ZrAgB (space group Cmcm, no. 63) was studied in r2SCAN, where its rigidity modulus equals 96.2 GPa, its tensile modulus equals 240 GPa, its negative ratio of transverse to axial strain equals 0.25, its crystallographic density D_x equals 8.04 g/cm³, its K equals 154 GPa and its universal elastic anisotropy index equals 0.71.